Computed values

We ran transition-state theory on optB88-vdW//r2SCAN+rVV10 on the reaction O-H* + Ru(acac)2(CO)2 → O-Ru(acac)(CO)2* + Hacac (Ru(acac)2(CO)2 = bis(acetylacetonato)dicarbonylruthenium) on a-Ta2O5 with an OH site density of 4.7 sites/nm² (lateral cell area 1.27 nm², under 10 Pa of gas) (remark: r2SCAN+rVV10 missed its lab check on sticking probabilities; crowded by its periodic images; one patch of a glass that a learned potential made; the saddle may be that of another motion; the slab has a lower form) and found that its Arrhenius parameter E_a for the rate constant from the adsorbed state at 250 °C is 1.40 eV, its common logarithm of the forward reaction rate coefficient (per second, from the adsorbed state) at 250 °C is 0.0, its base-10 logarithm of the reverse rate coefficient in s⁻¹ at 250 °C is 11.0 and its log10 of the reactive sticking coefficient at 250 °C is -3.8.
We ran transition-state theory on optB88-vdW//r2SCAN+rVV10 on the reaction O-H* + ZrCl4 → O-ZrCl3* + HCl at a full inhibitor layer of (dimethylamino)trimethylsilane (bound by SiMe3(NMe2) + H* → SiC3H9* + C2H7N; 2.8 per nm²), less one molecule per cell, on a-SiO2 with an OH site density of 4.1 sites/nm² (lateral cell area 1.45 nm², under 10 Pa of gas) (remark: not checked against measurements; one patch of a glass that a learned potential made; the slab has a lower form; with estimated vibrations) and found that its Arrhenius parameter E_a for the rate constant from the adsorbed state at 250 °C is 0.62 eV, its common logarithm of the forward reaction rate coefficient (per second, from the adsorbed state) at 250 °C is 7.2, its base-10 logarithm of the reverse rate coefficient in s⁻¹ at 250 °C is 10.8, its Arrhenius activation energy for product desorption into the gas phase at 250 °C is 0.40 eV, its log10 of the desorption rate constant of the gaseous product in s⁻¹ at 250 °C is 11.7 and its log10 of the reactive sticking coefficient at 250 °C is -0.7.
When the reaction Ru(EtCp)2 → C14H17Ru* + H* (by C-H scission, and then H2O leaves to the gas, taking the surface's OH with it; Ru(EtCp)2 = bis(ethylcyclopentadienyl)ruthenium) on wurtzite CoO(0001) with 5.7 bridging OH per nm² (a model of native cobalt oxide) (lateral cell area 1.40 nm², under 10 Pa of gas) is calculated with transition-state theory on HSE06-D3(BJ)//r2SCAN+rVV10 (remark: r2SCAN+rVV10 missed its lab check on sticking probabilities; an approximate top, which may be no true saddle; other bonds change too), the Arrhenius parameter E_a for the rate constant from the adsorbed state at 250 °C is 0.82 eV, the common logarithm of the forward reaction rate coefficient (per second, from the adsorbed state) at 250 °C is 4.9, the base-10 logarithm of the reverse rate coefficient in s⁻¹ at 250 °C is 8.4 and the log10 of the reactive sticking coefficient at 250 °C is -7.9.
When the reaction O-H* + HfCp(NMe2)3 → O-Hf(C5H5)(NMe2)2* + HNMe2 (HfCp(NMe2)3 = (cyclopentadienyl)tris(dimethylamido)hafnium) at a full inhibitor layer of aniline (bound by aniline + OH* → C6H6N* + H2O; 4.2 per nm²) on a-HfO2 with an OH site density of 6.7 sites/nm² (lateral cell area 1.19 nm², under 10 Pa of gas) is calculated with transition-state theory on HSE06-D3(BJ)//r2SCAN+rVV10 (remark: not checked against measurements; a surface atom is drawn up, over an unknown barrier; an unconfirmed saddle; one patch of a glass that a learned potential made; with estimated vibrations), the Arrhenius parameter E_a for the rate constant from the adsorbed state at 250 °C is 2.46 eV, the common logarithm of the forward reaction rate coefficient (per second, from the adsorbed state) at 250 °C is -15.6 and the log10 of the reactive sticking coefficient at 250 °C is -28.2.